AM05 predicts that Sc3RhIr2Ge3 in Amm2 (on the lattice of Sc3RhCo2Ge3) has a density of states N(E) averaged over approximately EF ± 0.2 eV of 0.334 states/eV per atom. PET-OMAD-S+D3(BJ) (machine-learned potential) predicts that WMo2Se6 in P-6m2 (-1.5% biaxial strain in the (0001) plane) has a strain-induced change in total energy of 6.562 meV/atom and an average in-plane stress (tensile positive) of -3.696 GPa. rev-vdW-DF2 predicts that rhombohedral V2CAs2 in R-3m, rhombohedral (under biaxial strain of +1.5% in the (0001) plane) has a V/N of 15.0 A^3/atom. r2SCAN predicts that Sr2BiSbO6 in R-3 (at 4 GPa) has a hole eff. mass (directional harmonic avg.) of 1.034 mₑ.